Calculated properties

orthorhombic TaWMo2P4 (space group Pmm2), -0.8% biaxial strain in the (001) plane; revPBE; density of states within about 0.2 eV of the Fermi level 0.376 states/eV per atom
tetragonal Al3PAs2 (space group I-4m2), -0.75% uniaxial strain along [100]; PET-OMat-S (machine-learned potential); volume 22.5 Å³/atom
rhombohedral SnSiGe2 (space group R3m); PET-OMat-S (machine-learned potential); volume 25.8 Å³/atom
rhombohedral Sc3GaO6 (space group R3), at 20 GPa; LDA; electron effective mass 0.96 m_e
ScTaB2 (space group Pmn21); LDA; density of states within about 0.2 eV of the Fermi level 0.523 states/eV per atom
Pb2FeTaO6 (space group Fm-3m), +2% uniaxial strain along [111]; SevenNet-l3i5 (machine-learned potential) (remark: not the ground state); energy relative to the unstrained cell 3.231 meV/atom; uniaxial stress, positive in tension 3.924 GPa
AuGaTe2 (space group P-3m1), on the lattice of AuAlTe2; r²SCAN+rVV10; density of states within about 0.2 eV of the Fermi level 0.411 states/eV per atom; mean Fermi velocity 7.625 10⁵ m/s
rutile-type copper difluoride (space group P4_2/mnm); PBE; magnetic moment 0.33 μB/atom
orthorhombic InGaAlN3 (space group Cmc2_1), +1% biaxial strain in the (010) plane; PBEsol; volume 12.5 Å³/atom
HgCdTe2 (space group R-3m); PBEsol; theoretical band gap 0.00 eV
cubic CdZnSc4O8 (space group F-43m); MACE-MPA-0 (machine-learned potential); shear modulus (Hill average) 58.04 GPa; Young's modulus (Hill average) 153.5 GPa; elastic constant C11 195.0 GPa; elastic constant C12 118.4 GPa; elastic constant C44 76.71 GPa; Poisson's ratio (Hill average) 0.322
tetragonal RuCuAl4 (space group P4/mmm), -1% biaxial strain in the (001) plane; MACE-MPA-0 (machine-learned potential); energy relative to the unstrained cell 2.596 meV/atom; mean in-plane stress, positive in tension -2.544 GPa